First-principles data

## Li$_{2}$CrV$_{3}$O$_{8}$ (C2/m, monoclinic)
r2SCAN+U results
V/N: 10 Å³ per atom

## ZnCo$_{2}$Se$_{4}$ (Fd$\bar{3}$m, cubic)
DFT-r2SCAN results
heat of formation: -0.5 eV/atom

## RbFe$_{2}$F$_{6}$ (Imma, orthorhombic)
DFT-PBE results
heat of formation: -2.3 eV/atom

## CuMo$_{2}$Br$_{3}$Cl$_{4}$ (P2$_{1}$/m, monoclinic)
DFT-r2SCAN results
crystallographic density D$_{x}$: 3.69 g/cc
E$_{compound}$ − E$_{competing}$ phases: 34 meV atom⁻¹
cohesive energy per atom: 3.33 eV/atom